Computed values

Q: What does r2SCAN ΔSCF on r2SCAN+rVV10 geometries give for a surface Zr atom (bonded to 6 O and H, and to C of the adsorbate; 1.3 Å below the adsorbate-free surface's top heavy atom) beside intact adsorbed ZnEt2 on hydroxylated monoclinic ZrO2(-111), with 4.5 bridging OH per nm² (coverage 0.75 per nm²) (remark: its lab check passed, but had no case like this; a bond of the surface opens; less sure for a transition metal in a compound)?
A: The Zr 3d5/2 CLS relative to the substrate component is 0.17 eV, the initial-state term of ΔE$_{B}$(Zr 3d5/2) relative to the substrate line is 0.24 eV and the final-state term of ΔE$_{B}$(Zr 3d5/2) relative to the substrate peak is -0.07 eV.